Simulation summary

Ta4MoMn (space group P4/mmm, no. 123)
functional: DFT (r2SCAN)
bare plasma frequency ωpl: 5.82 eV
square root of the mean-square Fermi velocity: 6.22 ×10⁵ m/s
figure of merit ρ0λ: 9.44 ×10⁻¹⁶ Ω m²
minimum plasma frequency: 4.07 eV
max. plasma freq.: 6.52 eV
ρλ product along the best axis: 7.56 ×10⁻¹⁶ Ω m²

MgPtAsO6 (space group P-31c, no. 163)
functional: DFT (r2SCAN)
bare plasma frequency ωpl: 1.38 eV
square root of the mean-square Fermi velocity: 1.45 ×10⁵ m/s
figure of merit ρ0λ: 40.0 ×10⁻¹⁶ Ω m²
minimum plasma frequency: 1.20 eV
max. plasma freq.: 1.69 eV
ρλ product along the best axis: 27.5 ×10⁻¹⁶ Ω m²

Sc3As2 (space group Pnma, no. 62)
functional: DFT (r2SCAN)
bare plasma frequency ωpl: 1.84 eV
square root of the mean-square Fermi velocity: 2.01 ×10⁵ m/s
figure of merit ρ0λ: 32.1 ×10⁻¹⁶ Ω m²
minimum plasma frequency: 1.40 eV
max. plasma freq.: 2.27 eV
ρλ product along the best axis: 20.5 ×10⁻¹⁶ Ω m²

La4PdAl (space group P21/m, no. 11)
functional: DFT (r2SCAN)
bare plasma frequency ωpl: 2.43 eV
square root of the mean-square Fermi velocity: 2.54 ×10⁵ m/s
figure of merit ρ0λ: 23.5 ×10⁻¹⁶ Ω m²
minimum plasma frequency: 2.19 eV
max. plasma freq.: 2.63 eV
ρλ product along the best axis: 21.8 ×10⁻¹⁶ Ω m²